Computed values

With r2SCAN on HSE06 geometries, we obtain for the (Zr_Si–Li_i) defect complex in α-quartz silicon dioxide (charge 0, spin 1/2, about C2 symmetry, nucleus: O with 1 Si at 1.59 Å and 1 Zr at 1.95 Å, 1.95 Å from the atom with the most spin, mean of 2 alike) (remark: in a test radical the isotropic part was over 25% off the all-electron value) an isotropic ¹⁷O hyperfine coupling a of 2.93 MHz and an axial ¹⁷O hyperfine coupling b (A∥ = a + 2b) of -1.47 MHz.

Calculations on F_O-doped rutile-type GeO2 (P42/mnm) at 1.04% O-site occupancy (7.5×10^20 cm^-3) (non-SOC calculation, ordered array of neutral impurities, host at its undoped r2SCAN lattice constants) with LAK on r2SCAN geometries (remark: the same calculation in HSE06 missed its lab check) yield a theoretical change in the band gap (undoped host with as many electrons in jellium) of 0.003 eV, a rise of the absorption edge (undoped host with as many electrons in jellium) of 1.027 eV, an optical effective mass (undoped host with as many electrons in jellium) of 0.415 m_e and a unscreened plasma energy (undoped host with as many electrons in jellium) of 1.57 eV.